## Ni2Pd5Zn (I4/mmm)
r²SCAN results
calculated energy band gap: 0.00 eV

## LaZnO2 (P-3m1)
r²SCAN results
calculated energy band gap: 1.55 eV

## Li14Rh3Be2H11 (I4mm)
HSE06 results
calculated energy band gap: 0.00 eV

## Ga2TiO4Se (P1)
r²SCAN+U+rVV10 results
calculated energy band gap: 0.55 eV